Computed values

When rhombohedral Ru$_3$RhCo$_3$ (space group R3m, no. 160) is calculated with DFT (PBEsol), the magnetic moment per atom is 0.53 μB/atom.
We ran DFT (r2SCAN) on NiPO4 (space group I41md) and found that its magnetic moment per atom is 0.17 μB/atom.
When the hexagonal HfMn$_6$Sn$_6$(10$\bar{1}$1) surface (space group P6/mmm, no. 191) (film 4.1 angstroms in thickness) is calculated with DFT (r2SCAN), the magnetic moment per atom is 1.88 μB/atom.
We ran DFT (PBEsol) on Fe2Al3 (space group I4/mmm) and found that its magnetic moment per atom is 0.04 μB/atom.
When tetragonal Mn$_2$FeAl$_3$ (space group P4/mmm, no. 123) is calculated with DFT (PBEsol), the magnetic moment per atom is 0.69 μB/atom.
We ran r2SCAN+rVV10 on tetragonal LaCrCl$_5$F (space group I4mm, no. 107) and found that its magnetic moment per atom is 0.38 μB/atom.
When the monoclinic Ni$_7$Cu$_3$(110) surface (space group C2/m, no. 12) (film 10.1 angstroms in thickness) is calculated with DFT (r2SCAN), the magnetic moment per atom is 0.46 μB/atom.
When the rhombohedral Co$_3$Ni$_2$(10$\bar{1}$1) surface (space group R$\bar{3}$m, no. 166) (film 4.2 angstroms in thickness) is calculated with DFT (PBEsol), the magnetic moment per atom is 1.33 μB/atom.
We ran DFT (PBEsol) on the orthorhombic MoPt$_6$Ni$_5$(001) surface (space group Immm, no. 71) (film 5.7 angstroms in thickness) (remark: doubtful) and found that its magnetic moment per atom is 0.13 μB/atom.
When the monoclinic Ni$_3$Cu$_4$(001) surface (space group C2/m, no. 12) (film 5.2 angstroms in thickness) is calculated with DFT (PBEsol), the magnetic moment per atom is 0.16 μB/atom.
When a slab cut parallel to the (001) plane of CeSbTe (roughly 9 Å in thickness, outermost Te sites occupied by Se) is calculated with PBEsol+SOC, the magnetic moment per atom is 0.19 μB/atom.
We ran MS0 on rhombohedral NpO$_2$F$_2$ (space group R$\bar{3}$m, no. 166) and found that its magnetic moment per atom is 0.20 μB/atom.